compound & symmetry & case & functional & remark & result \\
\hline
zinc-blende cadmium telluride & - & $\mathrm{Hf_{Cd}}$, charge +2, atom: Cd with 4 Te at 2.81 to 2.98 Å, 4.7 Å from the defect & PBEsol ΔSCF on r²SCAN geometries & such values missed their lab check, which had only other elements & core-level Cd 3d binding-energy shift (relative to the perfect crystal) 0.54 eV \\
N diffusion along the coincidence interface of Ru(0001) with Si-terminated 3C-SiC(111) & - & 4:3 coincidence cell, rotation angle 30°, SiC strained by 1.4% and 1.4% & RPBE & the same calculation in r2SCAN missed its lab check; an idealized interface & energy of the substitutional N above the most stable state of N there 1.38 eV; energy of the interstitial N above the most stable state of N there 0.00 eV \\
gas-phase ligand exchange Sc(Me-amd)Cp2 + SiH3N(CH3)2 → Sc(N(CH3)2)Cp2 + SiH3N(C(CH3)(NCH3))(CH3) & - & Me-amd: N,N'-dimethylacetamidinate & transition-state theory with Eckart tunneling on ωB97M-V//ωB97X-D3(BJ) & not checked against measurements & log10 of the rate constant in cm³ molecule⁻¹ s⁻¹ (100 °C, high-pressure limit) -27.3; log10 of the rate constant in cm³ molecule⁻¹ s⁻¹ (200 °C, high-pressure limit) -25.2; log10 of the rate constant in cm³ molecule⁻¹ s⁻¹ (300 °C, high-pressure limit) -23.8; log10 of the rate constant in cm³ molecule⁻¹ s⁻¹ (400 °C, high-pressure limit) -22.8 \\
luzonite Ga$_{0.75}$Al$_{0.25}$As & P$\bar{4}$3m & $\mathrm{Nb_{Al}}$, chemically ordered alloy & DD-RSH-CAM & - & distance from the Nb atom to its nearest neighbour, As (charge +2) 2.47 Å; displacement of the Nb atom from the lattice site (charge +2) 0.03 Å; distance from the Nb atom to its nearest neighbour, As (charge +1) 2.50 Å; displacement of the Nb atom from the lattice site (charge +1) 0.02 Å; distance from the Nb atom to its nearest neighbour, As (charge 0) 2.53 Å; displacement of the Nb atom from the lattice site (charge 0) 0.01 Å \\
OH-terminated amorphous HfO$_{2}$ (6.7 OH nm⁻²) & - & surface Hf atom (bonded to 6 O, and to O of the adsorbate; 3.3 Å below the adsorbate-free surface's top heavy atom; one of 2 alike) beside intact adsorbed Ti(OMe)4, surface coverage 0.84 nm⁻² & HSE06 ΔSCF on r²SCAN+rVV10 geometries & its lab check passed, but had no case like this; one small patch, and a learned potential made the glass; its calibration, in a metal, may not carry over; a bond of the surface opens; less sure for a transition metal in a compound & core-level Hf 4f7/2 binding energy (from the vacuum level of the adsorbate-free surface, calibrated to one measured line) 20.49 eV \\
cleavage of the Si–O bond in the Sn silicate model cluster SiF$_{3}$-OSn(OH)$_{3}$ by aqueous H$_{3}$PO$_{4}$ & - & 3 additional explicit waters, etchant concentration 1 mol/L, associative mechanism, alternative to the lowest-energy path located & ωB97M-V/SMD//B3LYP-D4 & this method missed its lab check; the metal has fewer neighbors than in many solids, so may react far more easily than its film; the metal may hold too few waters; forms with a further bridge, which can be much lower, were left out & Gibbs energy barrier at 25 °C (largest rise from the reactants or any minimum reached first) 49.8 kJ/mol \\
aqueous-phase intermediate in Si-Si bond oxidation of cluster SiH(SiH$_{3}$)$_{2}$-SiH$_{3}$ (silicon model) with H$_{2}$O$_{2}$ & - & 6 further explicit waters, etchant at 1 mol/L, multistep oxidation; at this point: with the bond whole & B3LYP-D4/C-PCM & - & Si-Si distance (bond to the leaving group) 2.364 Å \\
otherwise clean Si(001)-2×1, with one C atom in the nearest like top site that isn't bonded to the site & - & reaction PH2* → PH* + H* (decomposition of an adsorbed fragment; the group's H moves to a surface Si atom that is two bonds from its site) at the two atoms of one dimer (Si-PH2 and Si-H), 2.36 nm² cell & HSE06-D3(BJ)//r²SCAN+rVV10 & r2SCAN+rVV10 missed its lab check on barriers; a bare dimer is flat rather than buckled in some state & activation barrier 1.07 eV; reverse barrier 0.77 eV \\
ordered Ga$_{0.25}$Al$_{0.75}$P & P$\bar{4}$3m & $\mathrm{Bi_{Ga}}$, chemically ordered alloy & HSE & spin-orbit coupling matters here, and is left out & transition level above valence band (+2/+1) 0.65 eV; transition level below conduction band (+2/+1) 1.66 eV; transition level above valence band (+1/0) 1.19 eV; transition level below conduction band (+1/0) 1.11 eV \\
initially bare Pd(111), after adsorbing 15.3 O per nm² & - & reaction H2O(g) → O(surface) + H2(g), 0.79 nm² cell & r²SCAN+rVV10 & this method missed its lab check; a rebuilt layer, which a real surface needn't reach; its electronic state is in doubt; r2SCAN+rVV10's magnetism here may be an artefact & mean reaction energy (from zero up to this coverage) 1.55 eV \\
reaction Ru(tmm)(CO)3* → Ru(tmm)(CO)2* + CO* on Ru(10-15) precovered with 11.8 H per nm² & - & 1.69 nm² cell, tmm: trimethylenemethane & rev-vdW-DF2 & this method missed its lab check on clean surfaces' barriers; a ligand is bound by another atom than usual & activation barrier from the adsorbed reactant 0.03 eV \\
CH$_{3}$O adsorbed on I-precovered Mo(321) with 5.4 I atoms per nm² & - & 1.11 nm² surface supercell & RPBE//rev-vdW-DF2 & the same calculation in rev-vdW-DF2 missed its lab check on clean surfaces & formation energy (against CH4(g), H2O(g) and H2(g)) 0.88 eV; change in adsorption energy from the clean surface (positive if weaker) 1.05 eV \\
interstitial O atom in the vicinity of the a-HfO$_{2}$/a-InGaZn$_{4}$O$_{7}$ interface & - & interface 2, 1.6 Å deep in a-HfO$_{2}$, charge +2 bonded to 1 O, charge -2 bonded to 1 Hf + 1 In + 2 Zn & HSE & one site in one model; the glass itself may hold the carrier; its depth differs with its charge; this method missed its lab check & transition level above valence band of amorphous InGaZn4O7 (+2/+1) 0.95 eV; transition level below conduction band of amorphous InGaZn4O7 (+2/+1) 1.53 eV; transition level above valence band of amorphous HfO2 (+2/+1) 0.92 eV; transition level below conduction band of amorphous HfO2 (+2/+1) 4.64 eV \\
diamond cubic Si & Fd-3m & Au on Si's site next to interstitial Na, net spin 1 μB at charge +1 and 0 μB at charge 0 & DD-r²SCAN & the spin is unsure & mass-weighted displacement ΔQ between the charge states (+1/0) 1.58 amu^½ Å; largest displacement of an atom between the charge states (+1/0) 0.10 Å \\
free-standing rutile (P42/mnm) GeO$_{2}$(101) slab with 6 cation layers & - & 2×1 supercell, 6 H$_{2}$O adsorbed on each surface per 46 Å² cell & r²SCAN+rVV10 & not checked against measurements & effective coordination number in cation layer 1 (counted from the surface, mean of both faces) 6.0; effective coordination number in cation layer 2 (counted from the surface, mean of both faces) 6.0; effective coordination number in cation layer 3 (counted from the surface, mean of both faces) 6.0 \\
B_i in amorphous MoN & - & starting positions at the largest voids, after relaxation, mean over sites & r²SCAN & a learned potential made the glass & Bader charge of B (at the easiest hop's saddle) 1.54 e; Bader volume of B (at the easiest hop's saddle) 4.0 Å³; magnetic moment of B (at the easiest hop's saddle) 0 μB; distance from B to its nearest atom (at the easiest hop's saddle) 1.43 Å \\